{"compound": "a Ge dangling bond (backed by two Si and one Ge) near the interface of SiO2 on relaxed Si0.5Ge0.5(001)", "system": "0.9 Å into the Si0.5Ge0.5 from interface 1, total charge 0, reaction: Ge• + HF → Ge-F + H", "method": "r2SCAN+rVV10 + transition-state theory with a kT/h prefactor", "remark": "one path at one site in one model; the released atom ends up bonded, not free; not checked against measurements", "log10 kf (kf in s⁻¹, ZPE-corrected) at 125 °C": 0.4, "log10 kf (kf in s⁻¹, ZPE-corrected) at 400 °C": 5.7}
{"compound": "polar orthorhombic (Pca21) Hf0.5Zr0.5O2 with Mg on 3.12% of the cation sites and compensating vacancies on 1.56% of the O sites", "system": "(111) film at +3% biaxial strain, one quasi-random Zr16Hf15MgO63 cell, single domain, axis 1 the long one and 3 along the polarization as counted from fluorite", "method": "r2SCAN", "remark": "not checked against measurements", "C11 [GPa]": 150, "C22 [GPa]": 343, "C33 [GPa]": 349, "C23 [GPa]": 91, "C13 [GPa]": 17, "C12 [GPa]": 39}
{"compound": "180° wall with an (110) wall plane in the polar o-phase (Pca2_1) of HfO2", "system": "with the tetragonal pattern reversed and the polar layers shifted by half a cell", "method": "r2SCAN", "remark": "not checked against measurements", "domain wall energy [mJ/m²]": 777.5, "Em of the whole wall for one step, with O retained in its cation tetrahedron [mJ/m²]": 133.7, "cross-wall polarization change (O staying in its cation tetrahedron) [μC/cm2]": 104.2}
{"compound": "CH2NCH* → CH2NC* + H* on the Mo/N-terminated β-Mo2N(001) surface", "method": "rev-vdW-DF2", "remark": "the program warned about an electronic state", "C–H distance in the transition state, breaking bond [Å]": 1.59, "magnitude of the imaginary vibrational wavenumber at the saddle point, slab kept rigid [cm^-1]": 761, "net charge on the adsorbate at the saddle point (Bader partitioning) [e]": -1.25, "E_ZPE(TS) − E_ZPE(IS) [eV]": -0.12}
{"compound": "gaseous Si(NHMe)⁺", "system": "singlet, cation of: (methylamido)silicon", "method": "ωB97X-D3(BJ)", "zero-point vibrational energy (ZPVE) [eV]": 1.484, "min. harmonic vib. freq. [cm^-1]": 143, "highest harmonic frequency ω_max [cm^-1]": 3538}
{"compound": "zinc-blende GaAs", "space_group": "No. 216", "system": "titanium diffusing interstitially, path: the lowest for long-range travel, charge +2", "method": "HSE06", "remark": "the same calculation in r2SCAN missed its lab check", "ΔVm (> 0 if the migration barrier rises under compression) [Å3]": 10.3, "strain derivative of the migration barrier for biaxial strain in the (001) plane (tensile positive), minimum over orientations [meV/%]": -65, "highest slope of migration energy vs. tensile biaxial strain in the (001) plane among hop orientations [meV/%]": -47, "minimum strain derivative of the migration barrier over orientations, uniaxial stress along [110] (tensile strain positive) [meV/%]": -43, "highest change in migration barrier per unit tensile strain over all orientations, uniaxial stress along [110] [meV/%]": -12}
{"compound": "otherwise H-terminated Si(110)", "system": "reaction GeH3* + H* → GeH2* + H2(g) (elimination from an adsorbed fragment; the group's H leaves with the other site's H) at two bonded surface atoms (Si-GeH3 and Si-H), 1.25 nm² cell", "method": "HSE06-D3(BJ)//r2SCAN+rVV10 with a ωB97M-V cluster correction", "remark": "not checked against measurements; the path's product lies well above the lowest", "energy change of reaction, final state = separated products [eV]": 2.53, "reaction energy, final state = products on the surface before desorption [eV]": 2.46, "product desorption energy [eV]": 0.07}
{"compound": "zinc-blende GaSb", "space_group": "F-43m", "system": "interstitial Mg, with the pure elements as reservoirs", "method": "r2SCAN+rVV10 with HSE06 band edges", "remark": "an unsure finite-size correction; a lower state may be missing; not checked against measurements", "defect formation energy at mid-gap [eV]": 1.09, "lowest-formation-energy charge state at midgap [e]": 2}
{"compound": "Ta_Mo–H_ad complex in free-standing monolayer 2H-MoSe2", "method": "HSE06", "remark": "the same atoms are lower as another defect; such values missed their lab check", "E(0/1-) - E_VBM [eV]": 1.86, "E_CBM - E(0/1-) [eV]": 0.12, "defect level ε(0/-1) with respect to the vacuum level [eV]": -3.87}
{"compound": "OSG network (SiCOH) of composition Si32C16O48H32 whose bridging units are 25% CH2", "system": "one NH3 molecule", "method": "transition-state theory on r2SCAN+rVV10", "remark": "not checked against measurements; the glass is a bond-switching model; uncertain by an order of magnitude or more; a real film may be far more permeable; in some cells a lower path may be missing, or the top is approximate, as no saddle converged, or what the saddle joins is unconfirmed", "lg P at 200 °C (permeability P in mol/(m·s·Pa), dilute permeant, median over 5 cells)": -18.7, "lg P at 400 °C (permeability P in mol/(m·s·Pa), dilute permeant, median over 5 cells)": -17.4}
{"compound": "beta1-NiZn", "space_group": "P4/mmm", "system": "(001) top surface, current along [100], single crystal with fully diffuse surfaces", "method": "r2SCAN + a Boltzmann size-effect model", "remark": "not checked against measurements; its bulk resistivity comes from a calculation that missed its lab check", "resistivity of a 5 nm wide square wire at 295 K [μΩ·cm]": 43.7, "resistivity of a 10 nm wide square wire at 295 K [μΩ·cm]": 24.4, "resistivity of a 20 nm wide square wire at 295 K [μΩ·cm]": 14.5}
{"compound": "hydroxylated bixbyite In2O3(111) (3.4 bridging OH nm⁻²)", "system": "reaction OH* + CF3COOH → O2CCF3* + H2O (surface group's replacement), 1.78 nm² cell", "method": "r2SCAN+rVV10", "remark": "not checked against measurements; no saddle was found; the product isn't quite the equation's", "barrier height with respect to the start of the path [eV]": 0.00, "energetic span δE, max(Ej − Ei) with state j after state i, desorption included [eV]": 1.01}
{"compound": "zinc-blende AlP", "space_group": "No. 216", "system": "interstitial oxygen atom", "method": "r2SCAN", "Bader charge of the O atom in charge state 0 [e]": -1.63, "Bader charge of the O atom in charge state -2 [e]": -1.76}
{"compound": "He–W pair (neutral atoms, isolated)", "system": "lowest electronic state found, head-on collision, by centre-of-mass energy", "method": "scalar-relativistic Hartree-Fock", "remark": "not checked against measurements; lacks spin-orbit coupling, which matters here", "closest-approach distance at 1 eV [Å]": 1.873, "closest-approach distance at 3 eV [Å]": 1.505, "closest-approach distance at 10 eV [Å]": 1.197, "closest-approach distance at 30 eV [Å]": 0.937, "closest-approach distance at 100 eV [Å]": 0.672}
{"compound": "a Ga dangling bond (backed by three N) near the interface of Al2SiO5 on GaN(0001)", "system": "0.9 Å into the GaN from interface 1, the Ga face, (0001), of GaN against Al2SiO5, total charge +1, reaction: Ga-H + H on an anion → bare Ga + H2", "method": "r2SCAN", "remark": "one path at one site in one model; the reactants have a lower arrangement; not checked against measurements", "relative IS energy (reference: neutral dangling bond alone + H2 gas + hole at Ev of GaN) [eV]": -1.72}
{"compound": "gas-phase dissociation GeMe(NH2)2 → Ge(NH2)2 + CH3", "method": "r2SCAN-D4//ωB97X-D3(BJ)", "remark": "not checked against measurements", "bond cleavage energy at 0 K [eV]": 1.01}
{"compound": "β-Si3N4(0001) with 6.0 NH2/nm² and 6.0 NH/nm²", "system": "band of the antisymmetric C-H stretch of CH3 bonded to Si (2 modes per cell) at the reacting site after the step N-H* + SiMe2(NMe2)2 → N-SiMe(NMe2)2* + CH4, 1.5 nm² cell", "method": "rev-vdW-DF2", "remark": "not checked against measurements; the product may have lower forms", "IR intensity per cell with the field normal to the surface [km/mol]": 7.3}
{"compound": "the Si adatom on Pd-terminated Fe2P-type Pd2Si(10-11)", "system": "ideal cut, lowest-energy termination", "method": "r2SCAN", "remark": "not checked against measurements; the crystal distorts easily, so it may depend on the cell", "E_f^eff at 300 °C (relative to stoichiometric bulk) [eV]": 0.78}
{"compound": "clean molybdenum (110) surface", "system": "ordered monolayer of the alkyne C8H6 (R-C≡CH → RCC* + ½ H2, R = phenyl)", "method": "rev-vdW-DF2", "remark": "not checked against measurements; a small difference, which magnifies errors", "differential reaction energy per molecule from 3.58 to 4.09 molecules/nm² (negative = favorable) [eV]": -3.3, "differential reaction energy per molecule from 4.09 to 4.77 molecules/nm² (negative = favorable) [eV]": -3.3}
{"compound": "zinc-blende Ge0.5Si0.5", "space_group": "No. 216", "system": "iron substitutional on germanium", "method": "r2SCAN with HSE06 band edges", "remark": "less sure for a partly filled d or f shell; this method missed its lab check", "E(0/1-) - E_VBM [eV]": 0.58, "E_CBM - E(0/1-) [eV]": 0.52}
{"compound": "a free-standing (0001) film of 2 cation layers cut from wurtzite (P63mc) AlN", "system": "bare, faces named by its polarization as cut", "method": "r2SCAN on r2SCAN+rVV10 geometries", "remark": "not checked against measurements; the film left that phase as it relaxed, and what it became depends on the search", "slab energy in excess of the bulk crystal divided by the total area of both surfaces [J/m^2]": 1.426, "energy above the bulk wurtzite phase (P63mc) [meV per cation]": 741.4, "ΔE_vac (P+ surface minus P− surface) [eV]": 0.00}
{"compound": "AlF2I(a) → AlF2(a) + I(a) on IrAl(110)-Al/Ir", "method": "rev-vdW-DF2", "remark": "this method missed its lab check; DFT didn't follow the whole path", "transition-state energy relative to the gas-phase reactant [eV]": -2.60}
{"compound": "non-crystalline InGaZnO4 formed by cooling at 3 kelvin per picosecond", "system": "O atom (bonded to 1 In, 1 Ga and 1 Zn; 3.46 Å from the defect) at an O vacancy holding two H (charge 0; as two H on metals; the missing O was bonded to 2 In and 1 Ga; nearest metals Ga at 1.9 Å, In at 2.0 Å, In at 2.5 Å, Zn at 3.1 Å and Ga at 3.4 Å)", "method": "HSE06 on r2SCAN geometries", "remark": "such values missed their lab check; a learned potential made the glass", "nuclear quadrupole coupling constant C_Q of ¹⁷O [MHz]": 3.63}
{"compound": "gaseous SiF(OH)", "system": "name: fluoro(hydroxo)silicon", "method": "CCSD(T)//ωB97X-D3(BJ)", "remark": "not checked against measurements", "ionisation energy (vertical) [eV]": 10.55, "adiabatic ionisation energy [eV]": 9.91}
{"compound": "As substituting for Si at the Σ11 (113)[1-10] symmetric tilt grain boundary in fluorite NiSi2", "system": "one solute atom per 0.72 nm²", "method": "PBEsol", "remark": "not checked against measurements", "solute segregation energy to the energetically preferred site from a substitutional site in bulk NiSi2 (negative if bound) [eV]": -0.49}
{"compound": "Al in place of one Si atom 3.8 Å below the Co/Si-terminated CoSi2(110) surface", "method": "RPBE on rescaled rev-vdW-DF2 geometries", "remark": "the same calculation in rev-vdW-DF2 missed its lab check on pure metals", "substitution energy of Al for Si relative to bulk Al and bulk Si [eV]": 0.05}
{"compound": "bare Ru(0001)", "system": "reaction Hf(NMe2)4 → Hf(NMe2)3* + NMe2* (Hf(NMe2)4 = tetrakis(dimethylamido)hafnium) at a full inhibitor layer of benzaldehyde (bound by benzaldehyde → C7H5O* + ½ H2; 2.5 per nm²), less one molecule per cell,, 1.57 nm² cell, gas at 10 Pa", "method": "transition-state theory on r2SCAN+rVV10", "remark": "not checked against measurements; the inhibitors move aside, over an unknown barrier; with estimated vibrations", "log10 of the site-normalized net reaction rate in s⁻¹ at 150 °C, with competing channels neglected": -10.9, "log10 of the site-normalized net reaction rate in s⁻¹ at 250 °C, with competing channels neglected": -10.1, "log10 of the site-normalized net reaction rate in s⁻¹ at 350 °C, with competing channels neglected": -9.5}
{"compound": "EtOH adsorbed on α-cristobalite SiO2(101) with 4.9 single silanols per nm²", "system": "coverage 0.61 per nm², intact", "method": "RPA@PBEsol//r2SCAN+rVV10", "remark": "the same calculation in CCSD(T)-corrected RPA+rSE missed its lab check", "Ead (negative values indicate attraction to the surface) [eV]": -0.73}
{"compound": "amorphous indium gallium zinc oxide with an atomic ratio of In:Ga:Zn = 10:1:1", "system": "O atom (neighbours In at 2.08 Å (which has 3 O), In at 2.16 Å (5 O), In at 2.18 Å (5 O), In at 2.60 Å (6 O); 2.26 Å from the defect) at an O vacancy (charge +1; the missing O was bonded to 3 In; nearest metals In at 1.7 Å, In at 2.1 Å, In at 2.7 Å, In at 3.0 Å and In at 3.5 Å)", "method": "HSE06 on r2SCAN geometries", "remark": "not checked against measurements; a learned potential made the glass; the structure isn't a minimum in HSE06; this form is never the stable one in HSE06", "contact hyperfine parameter for O-17 [MHz]": -35.9, "¹⁷O HFC tensor principal value of least magnitude [MHz]": -19.9, "principal ¹⁷O hyperfine coupling constant of intermediate magnitude [MHz]": -20.5, "largest-magnitude principal component of the oxygen-17 hyperfine interaction [MHz]": -67.2}
{"compound": "the aqueous conversion of [Ni(C2H8N2)(OH)(H2O)3]⁺ (octahedral, triplet, ligand bound by 2 amine N) to [Ni(C2H8N2)(OH)(H2O)]⁺ (square planar, singlet, ligand bound by 2 amine N)", "system": "balanced by liquid water; ligand, in any protonation state: ethylenediamine", "method": "PBE0-D3(BJ)/SMD//B3LYP-D4 with no outer waters", "remark": "not checked against measurements", "standard Gibbs free energy change at 25 °C [kJ mol⁻¹]": 37.0}
{"compound": "EtCpH adsorbed on Al/Ni-terminated NiAl(110)", "system": "EtCpH: 1-ethylcyclopentadiene", "method": "rev-vdW-DF2", "remark": "this method missed its lab check", "adsorption energy, with more negative values meaning stronger binding [eV]": -0.78, "formation energy referenced to gas-phase CH4 and H2 [eV]": 6.33}
{"compound": "perovskite SrTiO3 with 1 Zn for Ti and 1 O vacancy in 8 formula units", "system": "lowest arrangement found, stress-free, space group P1, pseudocubic axes a ≤ b ≤ c", "method": "PBEsol on r2SCAN+rVV10 geometries", "remark": "not checked against measurements; its symmetry isn't settled", "average Born effective charge of Zn along the a axis [e]": 1.56, "average Born effective charge of Zn along the b axis [e]": 3.08, "average Born effective charge of Zn along the c axis [e]": 3.09, "average Born effective charge of O along the a axis [e]": -2.96, "average Born effective charge of O along the b axis [e]": -3.04, "average Born effective charge of O along the c axis [e]": -3.06}